Calculated properties

orthorhombic FeCoB2 (No. 26) by r2SCAN, harmonic → r2SCAN frequency of the lowest optical mode at Γ (negative values denote imaginary frequencies) 212 cm-1, r2SCAN frequency of the highest-lying Γ phonon before the LO-TO correction 766 cm-1, lowest cell-doubling phonon frequency (r2SCAN, negative if imaginary) 132 cm-1, most negative vibrational frequency with the r2SCAN meta-GGA (0 if all frequencies are real) 0 cm-1, ω_max (r2SCAN) 781 cm-1, ⟨ω_ph⟩ (r2SCAN) 412 cm-1
monoclinic Si3O6At (No. 12) by G0W0@r2SCAN → theoretical E_g,dir − E_g (G0W0, no excitonic effects) 0.00 eV
hexagonal ordered Ta0.5Nb0.5N (No. 174) by r2SCAN meta-GGA → net magnetization 0.00 μB per atom
orthorhombic MgSnO2F2 (No. 29) by r2SCAN meta-GGA → atomic volume 11.6 Å³ per atom